Simulation summary

compound, symmetry, case, theory, result
potassium yttrium copper sulfide KY2CuS4, "Cmcm, #63", +0.5% (001) biaxial strain, PBEsol, longest K–neighbour distance in the first coordination sphere 3.199 angstrom; strain perpendicular to the (001) plane -0.312 %
K2GeAs2, "Ibam, #72", +2% (001) biaxial strain, PBEsol, longest K–neighbour distance in the first coordination sphere 3.582 angstrom; strain perpendicular to the (001) plane -0.464 %
KAuO2, Cmcm, -2% uniaxial strain along [001], PBE, longest K–neighbour distance in the first coordination sphere 2.902 angstrom; ⟨ε_⊥⟩ 0.599 %
potassium bismuth hafnium oxide KBiHf2O6, "Amm2, #38", +4.5% (001) biaxial strain, PBE, longest K–neighbour distance in the first coordination sphere 3.691 angstrom; strain perpendicular to the (001) plane -3.480 %